First-principles data

Crystal	Symmetry	System	Theory	Result
monoclinic Tl₆AsSbO₆	Cm, monoclinic	at 3 GPa	PBE	largest O–ligand distance in the first coordination shell 1.994 Å; volumetric strain -13.65 %
monoclinic ordered Sn₀.₂₅Ge₀.₂₅Si₀.₅O₂	C2, monoclinic	-3% equibiaxial strain in (001)	PBE	largest O–ligand distance in the first coordination shell 1.758 Å; strain component in the direction normal to (001) 0.947 %
monoclinic TiHf₂NbO₈ (titanium hafnium niobium oxide)	P2, monoclinic	+1.5% uniaxial strain parallel to [010]	PBEsol	largest O–ligand distance in the first coordination shell 2.096 Å; mean transverse strain ε_trans -0.661 %
triclinic CuMnO₂ (copper manganese oxide)	P1̄, triclinic	-	PBEsol	largest O–ligand distance in the first coordination shell 1.927 Å
orthorhombic Pb₂SbVO₆	Pmm2, orthorhombic	+1% uniaxial strain parallel to [010]	PBEsol	largest O–ligand distance in the first coordination shell 2.127 Å; mean transverse strain ε_trans -0.357 %
PbO	Pmn21	+0.75% biaxial strain in the (010) plane	rev-vdW-DF2	largest O–ligand distance in the first coordination shell 2.398 Å; strain component in the direction normal to (010) -0.445 %
W2GeSiO8	Pmmm	-	PBE	largest O–ligand distance in the first coordination shell 2.017 Å
monoclinic LaPb₂TaO₆ (lanthanum lead tantalum oxide)	C2/m, monoclinic	+1.5% equibiaxial strain in (001)	PBEsol	largest O–ligand distance in the first coordination shell 2.018 Å; strain component in the direction normal to (001) -2.288 %
monoclinic ordered LiGa₀.₅Al₀.₅O₂	C2/m, monoclinic	+2% equibiaxial strain in (001)	PBE	largest O–ligand distance in the first coordination shell 2.234 Å; strain component in the direction normal to (001) -1.273 %
orthorhombic WNbO₄ (tungsten niobium oxide)	Cmmm, orthorhombic	-	PBEsol	largest O–ligand distance in the first coordination shell 2.068 Å
monoclinic ordered Hf₀.₅Zr₀.₅O₂	Pc, monoclinic	-1% equibiaxial strain in (001)	r2SCAN	largest O–ligand distance in the first coordination shell 2.256 Å; strain component in the direction normal to (001) 0.638 %
ZrTiO4	Pmn21	-	PBEsol	largest O–ligand distance in the first coordination shell 2.112 Å
orthorhombic ordered Hf₀.₅Ti₀.₅O₂	P2₁2₁2, orthorhombic	-1% equibiaxial strain in (001)	PBE	largest O–ligand distance in the first coordination shell 2.192 Å; strain component in the direction normal to (001) 1.044 %
monoclinic Mg₅ZnO₆ (magnesium zinc oxide)	C2/m, monoclinic	+1% equibiaxial strain in (001)	PBE	largest O–ligand distance in the first coordination shell 2.187 Å; strain component in the direction normal to (001) -0.612 %
GeSi3O8	C2	+1.6% uniaxial strain along [010]	r2SCAN	largest O–ligand distance in the first coordination shell 1.739 Å; mean transverse strain ε_trans 0.001 %
monoclinic ordered Hf₀.₅Ti₀.₅MoO₄	P2/m, monoclinic	+1.5% uniaxial strain parallel to [001]	r2SCAN	largest O–ligand distance in the first coordination shell 2.100 Å; mean transverse strain ε_trans -0.574 %
orthorhombic Ti₃VO₈ (titanium vanadium oxide)	Immm, orthorhombic	-	PBE	largest O–ligand distance in the first coordination shell 2.007 Å
monoclinic K₂WO₄ (potassium tungsten oxide)	C2/m, monoclinic	+0.8% equibiaxial strain in (001)	PBEsol	largest O–ligand distance in the first coordination shell 1.786 Å; strain component in the direction normal to (001) -0.375 %
orthorhombic CdSn₅O₆ (cadmium tin oxide)	Pmm2, orthorhombic	-4.5% equibiaxial strain in (001)	PBE+D3(BJ)	largest O–ligand distance in the first coordination shell 2.642 Å; strain component in the direction normal to (001) 2.191 %
orthorhombic GeSi₂O₆	C222, orthorhombic	+1% uniaxial strain parallel to [001]	PBEsol	largest O–ligand distance in the first coordination shell 1.732 Å; mean transverse strain ε_trans -0.429 %
monoclinic Ag₂ZnO₂ (silver zinc oxide)	P2₁/c, monoclinic	+2% equibiaxial strain in (100)	PBE	largest O–ligand distance in the first coordination shell 2.267 Å; strain component in the direction normal to (100) -2.593 %
orthorhombic LiTi₃O₄ (lithium titanium oxide)	Cmmm, orthorhombic	at 10 GPa	r2SCAN	largest O–ligand distance in the first coordination shell 2.132 Å; volumetric strain -4.300 %
triclinic ordered Sn₀.₂₅Ge₀.₅Si₀.₂₅O₂	P1̄, triclinic	-1% equibiaxial strain in (001)	PBEsol	largest O–ligand distance in the first coordination shell 2.038 Å; strain component in the direction normal to (001) 0.714 %
monoclinic TiGeO₄	P2₁/c, monoclinic	-4.5% uniaxial strain parallel to [100]	PBEsol	largest O–ligand distance in the first coordination shell 1.957 Å; mean transverse strain ε_trans 1.461 %
orthorhombic CaNb₂O₆ (calcium niobium oxide)	Pbcn, orthorhombic	-0.75% equibiaxial strain in (001)	LDA	largest O–ligand distance in the first coordination shell 2.056 Å; strain component in the direction normal to (001) 0.546 %
Ca2RuO4	Cmce	-1.5% uniaxial strain along [010]	PBEsol	largest O–ligand distance in the first coordination shell 2.254 Å; mean transverse strain ε_trans 0.555 %
monoclinic ordered Hf₀.₅Zr₀.₂₅Ti₀.₂₅O₂	Pm, monoclinic	-0.8% equibiaxial strain in (001)	PBEsol	largest O–ligand distance in the first coordination shell 2.431 Å; strain component in the direction normal to (001) 0.689 %
orthorhombic ordered W₀.₅Mo₀.₅O₃	Amm2, orthorhombic	at 3 GPa	PBE	largest O–ligand distance in the first coordination shell 1.900 Å; volumetric strain -2.418 %
orthorhombic Ta₂O₅ (tantalum oxide)	Cmmm, orthorhombic	-3% equibiaxial strain in (001)	PBE	largest O–ligand distance in the first coordination shell 2.156 Å; strain component in the direction normal to (001) 0.340 %
monoclinic ZrO₂	P2₁/c, monoclinic	-0.5% equibiaxial strain in (010)	PBE	largest O–ligand distance in the first coordination shell 2.289 Å; strain component in the direction normal to (010) 0.421 %
monoclinic ordered Hf₀.₂₅Ti₀.₇₅O₂	Cm, monoclinic	+3.6% equibiaxial strain in (001)	PBEsol	largest O–ligand distance in the first coordination shell 2.558 Å; strain component in the direction normal to (001) -3.075 %
monoclinic ScCu₃In₂O₆ (scandium copper indium oxide)	C2/m, monoclinic	-0.8% equibiaxial strain in (001)	PBEsol	largest O–ligand distance in the first coordination shell 1.823 Å; strain component in the direction normal to (001) 0.529 %